bare Co(0001), surface Co atom (bonded to 9 Co, and to B and Cl of the adsorbate; 0.1 Å above the adsorbate-free surface's top heavy atom; one of 3 alike) beside intact adsorbed BCl3, coverage 1.19 per nm²; r2SCAN ΔSCF on r2SCAN+rVV10 geometries (remark: its lab check passed, but had no case like this; at best metastable, as a reacted form is lower; about the mean of a spin-split line); core-level Co 2p3/2 binding-energy shift (relative to the substrate's own line) -0.11 eV; initial-state part of the Co 2p3/2 shift (relative to the substrate's own line) -0.21 eV; final-state (screening) part of the Co 2p3/2 shift (relative to the substrate's own line) 0.10 eV